We ran r²SCAN on neutral aluminum on the iron site (Al<sub>Fe</sub>) in FeGaAl (space group I4mm, no. 107) (27-atom cell, from the pure elements) (remark: doubtful: the cell, or its vacuum, may be too small for this result) and found that its formation energy is 1.3 eV.
When a neutral hafnium-site vacancy (V<sub>Hf</sub>) (site 4 of 4) in Hf<sub>4</sub>NbC<sub>2</sub>N<sub>3</sub> (space group Cm, no. 8) (30-atom cell) is calculated with r2SCAN+SOC, the near-Fermi-level density of states (DOS, window half-width ≈ 0.4 eV) is 0.231 states/eV per atom.
When Pd substituting for Pt (site 1 of 3) in La2Pt4Al3Si (space group P-4m2) (1 in 16) is calculated with r²SCAN, the near-Fermi-level density of states (DOS, window half-width ≈ 0.4 eV) is 0.555 states/eV per atom.
We ran HSE06 on Cs2CaI3Cl (space group Immm) and found that its mean atomic volume is 47 A^3/atom.
When ordered ZnGeAs<sub>0.5</sub>Sb<sub>1.5</sub> (space group C2, no. 5) is calculated with PET-OMat-S (machine-learned potential), the B<sub>0</sub> is 46 GPa.
We ran PBEsol+DMFT on Mn<sub>2</sub>Pd<sub>3</sub> (space group I4/mmm, no. 139) (remark: not the ground state) and found that its maximum long-time d-shell magnetic moment in the paramagnetic phase is 4.034 μB and its maximum short-time (τ = 0) d-shell moment is 4.112 μB.
When a (100)-oriented CaZn<sub>2</sub>AlSi surface (space group I-4m2, no. 119) (6.0 Å film) is calculated with r2SCAN+rVV10, the electron work function is 4.0 eV.
We ran HSE06 on lithium on the sodium site (Li<sub>Na</sub>) (site 1 of 2) in Na<sub>4</sub>AgI<sub>5</sub> (space group R-3m, no. 166) (1 in 16) and found that its calculated maximum bandgap in the neighbourhood of the Fermi energy is 3.719 eV and its calculated electronic gap between occupied and empty levels is 3.719 eV.